DFT results

Within LDA, Br_N (site 2 of 2) in Al8C3N4 (R-3m) (dopant: Br, 25%) is found to have a density of states within about 0.4 eV of the Fermi level of 0.127 states/eV per atom.
Within r2SCAN, Co6HfZr2Si6 (Fmmm) is found to have a theoretical band gap of 0.00 eV.
Ga2SnTe (I-42d) was studied in HISS+SOC, where its theoretical band gap equals 0.69 eV.
Hf4GeC2P (P-6m2) was studied in HSE06 (remark: doubtful: it includes the strain energy of another functional's geometry), where its energy of formation equals -1.07 eV/atom.
Within HSE06, a (100) slab of HfGaAl (P4/nmm) (5.8 Å slab) (remark: doubtful: it includes the strain energy of another functional's geometry) is found to have a surface energy of 1.78 J/m2.
Within HSE06, Zr2ZnIn (Pmmm) is found to have a theoretical band gap of 0.00 eV.
Within HSE06, Ag_Pd in Sc2Pd (Fd-3m) (on 1 of 8 sublattice sites) is found to have a theoretical gap between filled and empty levels of 0.000 eV.
Within rev-vdW-DF2, TaSn2S3TeSe2 (Cm) is found to have an energy of mixing from TaSn2S3Se3 and TaSn2S3Te3 in the Cm structure of -2.832 meV/atom.
Within DD-r2SCANH, FrCs3CuBr3 (Amm2) is found to have a theoretical band gap of 3.82 eV.
TiMo6 (Fmmm) was studied in EAM (force field) (remark: without LO-TO splitting), where its top optical phonon equals 287 cm-1.
Within SOGGA, Sc_i (q = 0) in Sc3Cu6Ga5 (C2/m) (supercell size: 28 atoms) is found to have a density of states within about 0.4 eV of the Fermi level of 0.460 states/eV per atom.
Zr6FeCo5 (Cmmm) was studied in PBEsol, where its net moment equals 0.33 μB/atom.
The (110) surface of Sr2SnO4 (Cmce) (5.2 Å film) was studied in PBEsol, where its ionization energy equals 4.51 eV.
A (0001) slab of NiCu2 (P-3m1) (12.2 Å slab) was studied in WC, where its theoretical band gap equals 0.00 eV.
Within rVV10, SnBiSe (P3m1) is found to have a lowest optical phonon at the zone centre (negative if imaginary) of 37.55 cm⁻¹.
A (101) slab of Lu2MoO6 (I-42m) (3.9 Å slab) was studied in HISS, where its theoretical smallest direct gap equals 5.907 eV.